Computed values

PBE run on Mn2Fe3Ni5 (P2/m, #10) finished: shortest bond length from Ni to its first coordination sphere = 2.500 Å, maximum first-shell Ni–neighbour separation r_max = 2.602 Å
PET-OMAD-S+D3(BJ) (machine-learned potential) run on HfTiBr5Cl3 (P1, #1), (001)-plane biaxial strain: +1.5% finished: strain-induced change in total energy = 1.245 meV atom⁻¹, mean biaxial stress (tension positive) = 0.478 GPa
PET-OMAD-S (machine-learned potential) run on In2Al2PSb3 (P3m1, #156) finished: mean atomic volume = 29.4 Å^3/atom
LDA run on GeBiSbTe4 (R3m, #160), (0001)-plane biaxial strain: -1.6% (remark: doubtful: the gap is so narrow that the bands may be crossed or inverted) finished: calculated band gap E_g = 0.05 eV; vs measured: unstrained GeBiSbTe4 (trigonal, R-3m): band gap = 0.2 eV
PBE+U run on LuGdRu2C4 (Pmma, #51) finished: cell parameter a = 7.534 Å, unit-cell parameter b = 4.760 Å, cell length c = 6.086 Å
r2SCAN run on TaVC2 (P-6m2), at 3 GPa finished: calculated band gap E_g = 0.00 eV
MACE-MPA-0 (machine-learned potential) run on InAgTe2 (P-421m), +4.5% biaxial strain in the (100) plane, other dimensions held finished: strain-induced change in total energy = 24.87 meV atom⁻¹, mean biaxial stress (tension positive) = 2.585 GPa
PBE run on InGaAlP3 (Cm, #8) finished: directionally averaged hole effective mass (harmonic mean) = 0.248 m_0
non-SCC DFTB (tight binding) run on 3C-SiC (F-43m), -1.5% uniaxial strain along [001] finished: strain-induced change in total energy = 2.634 meV atom⁻¹, uniaxial stress (tension positive) = -5.328 GPa
LDA run on Pb5C3Ge2 (P3m1, #156) finished: density of states within about 0.2 eV of the Fermi energy = 0.276 states/eV per atom
PBE+D3(BJ) run on Sn2SSe3 (P-6m2) finished: lowest optical phonon frequency at Γ (imaginary shown as negative) = -44.38 cm^-1
rSCAN run on purple plague (AuAl2) finished: calculated band gap E_g = 0.00 eV; vs measured: band gap = 0 eV (a metal, no gap)